Computed values

With r2SCAN+rVV10, we obtain for a substitutional cobalt impurity at the nickel site (CoNi) in LaSc2Ni in P4/mmm, tetragonal (substituted fraction x = 1/8) a density of states within about 0.4 eV of the Fermi level of 1.027 states/eV per atom.